HfGeSi4N8 (Pm) was studied in PBE (remark: doubtful: the cell and its end members may not have kept one structure), where its mixing energy relative to GeSi2N4 and HfSi2N4 in the Pm structure equals 19.67 meV atom⁻¹.